{"compound": "gaseous Fe(CO)4(NMe3)⁻", "system": "doublet, in loosely held pieces, anion of: tetracarbonyl(trimethylamine)iron", "method": "ωB97X-D3(BJ)", "minimum internuclear distance r_min(Fe–C) [angstrom]": 1.772, "Fe–N distance [angstrom]": 5.083}